DFT results

## the reaction MoO2Cl2* → MoO2Cl* + Cl* on Mo(321) precovered with 7.2 CO per nm², 1.11 nm² cell
rev-vdW-DF2 results
remark: the barrier may be too high, as the path starts above the reactants' lowest state; the surface itself rearranges; the layer rearranges into a higher form than its reference, and a lower one may exist
Mo-Cl bond length in the transition state (breaking bond): 3.06 Å
ν_imag of the transition state (magnitude, slab frozen): 50 1/cm
Q_ads^TS (Bader, net): -2.02 e
change in forward activation energy on including zero-point energy: -0.02 eV

## oxygen vacancy near the a-Al2O3/β-Ga2O3(-201) interface, 3.7 Å into the amorphous Al2O3 from interface 1, at a site bonded to 3 Al
HSE results
remark: one site in one model; this method missed its lab check
a_iso (27Al, atom with the most spin, q = +1): 699.9 MHz